With r²SCAN+DMFT at 600 K with no U on the anions and a fixed double counting, paramagnetic, from the conductivity under 0.5 eV, we obtain for Mn2NSe [I-42d] (double counting: fixed, bands: r2scan, kelvin: 600, wavelength: 5000) a plasma energy ħω_p from σ1(ω) below 0.5 eV in dynamical mean-field theory of 2.60 eV.